the study of a defect in HSE06 (with r2SCAN+rVV10's lattice and size correction) predicts that Cl on S's site in orthorhombic GeS in Pnma has a Cl donor level below the conduction band minimum (HSE06) of 0.25 eV, a defect acceptor ionization energy E_A − E_V calculated with HSE06 of 1.43 eV and a HSE06 depth of the defect's deepest level from the nearer band edge of 0.25 eV.